DFT results

In_Si impurity at film site 10 in wide sample 10 of the Si/a-Ti0.50Si0.50 interface (local coordination 4 Ti + 3 Si) by r2SCAN (our DFT code, unrelaxed, spin orbit: False) => segregation energy from the bulk -1.50 eV, shift of the electron barrier 0.008 eV
HF + Si3O3 ring reaction (H-terminated ring, H2Si site) by MP2 (PySCF, basis: jun-cc-pV(Q+d)Z) => barrier 0.770 eV
Σ11(332) grain boundary in molybdenum with carbon in interstice 3 and host atoms replaced by carbon at the large-volume site and oxygen at the small-volume site by LDA (SIESTA, on a learned potential's structure, single-ζ) => specific resistance 1.506 fΩ m²
substitutional gallium impurity at the amorphous-Ti0.50Si0.50-on-Si contact (sample 7, atomic plane 2, Si site 3, first shell of 1 Ti and 4 Si) by HSE06+SOC => segregation energy from the bulk -1.40 eV, shift of the electron barrier 0.240 eV
Se hopping along Ge(for Si⁰)-Si²⁺-O at a Si(001)/SiO2 interface, model B (entry 21: Si-Si 2.35 Å, Si-O-Si 142°) at -1.5% strain by r2SCAN (VASP, relaxed, cutoff ev: 600, force limit: 0.02, mesh: 3) => energy change in the hop 2.41 eV
B in a void of the film (site 2, with 1 Ti and 2 Si as neighbours) at a contact of amorphous Ti0.50Si0.50 on Si, sample 4 by r2SCAN (VASP, relaxed, k points: 4) => segregation energy from the bulk -0.87 eV, shift of the electron barrier 0.240 eV, volume added by the dopant 15.5 Å³
surface oxygen on a monolayer Mo film on W(110) after 100 × 10⁻⁶ Torr·s of O2 at 400 K by r2SCAN (VASP) => adsorption energy of the last O atoms -3.81 eV, mean O adsorption energy -4.13 eV
As for Si in the film (site 11, with 4 Ti and 3 Si as neighbours) at a contact of amorphous Ti0.50Si0.50 on Si, wide sample 5 by HSE06 (VASP, unrelaxed, k points: 2) => segregation energy from the bulk -0.44 eV, shift of the electron barrier -0.01 eV
Sb_Si defect coordinated to 2 Ge and 2 Si at site 1 in plane 1 of Si0.5Ge0.5/a-Ti0.33(Si,Ge)0.67 junction sample 2 by r²SCAN => volume added by the dopant 8.19 Å³, energy left once the dopant is taken out 0.0017 eV, volume change left once the dopant is taken out, in size 0.066 Å³
oxygen on -3%-strained Re_ML/W(110) by HSE06 (VASP, free layers: 2, layers: 4) => O adsorption energy at 1/4 ML -3.27 eV, O adsorption energy from 1/4 to 1/2 ML -3.06 eV, change in work function at 1/4 ML 0.23 eV
a-Ti0.33Si0.67/Si (contact sample 3, dopant: P_Si, plane 4, site 1, NN: 4 Si) by HSE06+SOC => segregation energy from the bulk -0.62 eV, shift of the electron barrier -1.046 eV
reaction HF + F3Si–OSi(OH)3 → products by MP2 (PySCF, basis: jun-cc-pV(Q+d)Z) => reaction energy -0.059 eV
selenium dopant replacing germanium at site 3 of atomic plane 4 (coordinated by 1 Ge and 3 Si) at the interface between Si0.5Ge0.5 and amorphous Ti0.33(Si,Ge)0.67, sample 4 by HSE06 (VASP, unrelaxed, k points: 4) => segregation energy from the bulk -0.6 eV, shift of the electron barrier -0.424 eV
O/Pt(111) by r2SCAN (our DFT code, four layers) => O adsorption energy from 1/2 to 1 ML 0.52 eV
P substituting for Si in atomic plane 2 of the interface between amorphous Ti0.50(Si,Ge)0.50 and Si0.5Ge0.5 (site 1, 4 Si nearest neighbours, sample 3) by r2SCAN (our DFT code, on VASP's structure) => segregation energy from the bulk -0.94 eV, shift of the electron barrier -0.215 eV
sulfur in place of germanium at site 6, coordinated to 7 Ti and 2 Si, inside the amorphous Ti0.62(Si,Ge)0.38 layer contacting the Si0.5Ge0.5 substrate (sample 4) by HSE06+SOC => segregation energy from the bulk -2.95 eV, shift of the electron barrier -0.028 eV
surface oxygen on a monolayer Rh film on Pt(111) after 7 × 10⁻⁶ Torr·s of O2 at 600 K by kinetic Monte Carlo on r2SCAN (VASP) => oxygen coverage 0.20 ML
Σ9(114) coincidence-site-lattice boundary in copper hosting sulfur in interstitial cavity no. 1 by LDA (CP2K, on a learned potential's structure, grid ry: 600, mesh ang: 28, transmission mesh ang: 130) => specific resistance 0.469 fΩ m²
Si migration along the O–Ir–O path (Ir replacing Si⁴⁺) at the Si(110)/SiO2 interface (model D, around site 29, Si–O–Si angles of 158° and 144°) by HSE06 (CP2K, on relaxed structures, arrangements: 3, mesh: 1) => energy change in the hop -0.970 eV
Ga for Si in plane 2 (site 2, with 1 Ti, 2 Ge and 2 Si as neighbours) at a contact of amorphous Ti0.50(Si,Ge)0.50 on Si0.5Ge0.5, sample 2 by r2SCAN (our DFT code, unrelaxed) => segregation energy from the bulk -0.68 eV, shift of the electron barrier 0.232 eV
Si hopping along B(for Si⁰)-Si³⁺-O at a Si(001)/SiO2 interface, model A (entry 25: Si-Si 2.34 Å, Si-O-Si 140°) by r2SCAN (VASP, on a learned potential's structure, mesh: 3) => energy change in the hop -0.810 eV
nickel (111) surface with adsorbed O from an O2 exposure of 30 × 10⁻⁶ Torr·s at 200 K by kinetic Monte Carlo on the mean of r2SCAN and BEEF-vdW (remark: a bulk oxide is more stable) => oxygen coverage 0.47 ML
oxygen on +4.5%-strained Tc_ML/Ir(111) by HSE06 (our DFT code, free layers: 2, k points: 12, layers: 4) => O adsorption energy at 1/4 ML -4.19 eV, O adsorption energy from 1/4 to 1/2 ML -3.71 eV, change in work function at 1/4 ML 0.00 eV
B hopping along Si⁰-Si³⁺-S(for O) at a Si(110)/SiO2 interface, model A (entry 1: Si-Si 2.33 Å, Si-O-Si 125°) at -3.0% strain with charge +1 by HSE06 => energy change in the hop -0.470 eV